Computed values

Task: estimate the r2SCAN meta-GGA result for an interstitial Ag atom (Ag_i) in Y3Al5O12 garnet.
Answer: distance between Ag and its nearest neighbor O in the +3 charge state 1.87 Å, distance between Ag and its nearest neighbor O in the +2 charge state 1.94 Å and distance between Ag and its nearest neighbor O in the +1 charge state 2.01 Å